Within PBEsol (partly with r²SCAN force constants) + T-matrix and Boltzmann transport, Ga on C's site in 4H-SiC (P63mc) (4H polytype, hexagonal (h) C site, charge +1, 2 unpaired electrons, no free-carrier scattering, 1e20 defects/cm³, averaged over directions) (remark: the same calculation in r2SCAN missed its lab check on dopants that give free carriers; the defect's scattering is probably a little low; leaves out scattering by the defect's spin or reorientation; from a small supercell, whose images affect the defect strongly; sensitive to a small gap between the defect's levels) is found to have a lattice thermal conductivity at 200 K of 189 W/(m K), a lattice thermal conductivity at 400 K of 96.0 W/(m K) and a lattice thermal conductivity at 600 K of 69.0 W/(m K).
Within PBEsol (partly with r²SCAN force constants) + T-matrix and Boltzmann transport, a palladium-for-germanium substitution (Pd_Ge) in zinc-blende Ge₀.₅Si₀.₅ (F4̄3m) (ordered structure, neutral charge state, defect concentration 1×10²⁰ cm⁻³) (remark: the same calculation in r2SCAN missed its lab check; rough, as its electronic state depends on the k-points; the real, disordered material conducts heat much less well; the force constants are rough) is found to have a lattice thermal conductivity at 200 K of 30.3 W/(m K), a lattice thermal conductivity at 400 K of 20.4 W/(m K) and a lattice thermal conductivity at 600 K of 16.1 W/(m K).
A germanium-for-aluminum substitution (Ge_Al) in α-Al₂O₃ (R3̄c) (direction-averaged, q = -1, n_def = 1e20 cm⁻³, carrier-phonon scattering not included) was studied in HSE06 (partly with r²SCAN force constants) + T-matrix and Boltzmann transport (remark: the same calculation in r2SCAN missed its lab check on dopants that give free carriers; the defect's scattering is probably a little low), where its lattice thermal conductivity at 200 K equals 43.9 W/(m K), its lattice thermal conductivity at 400 K equals 20.3 W/(m K) and its lattice thermal conductivity at 600 K equals 14.0 W/(m K).
Within r²SCAN + T-matrix and Boltzmann transport, interstitial As in wurtzite AlN (P63mc) (charge -1, no free-carrier scattering, 1e20 defects/cm³, averaged over directions) (remark: this method missed its lab check on dopants that give free carriers; the defect's scattering is probably a little low; rough, as an atom is too loosely held to be harmonic) is found to have a lattice thermal conductivity at 200 K of 78.7 W/(m K), a lattice thermal conductivity at 400 K of 61.3 W/(m K) and a lattice thermal conductivity at 600 K of 50.0 W/(m K).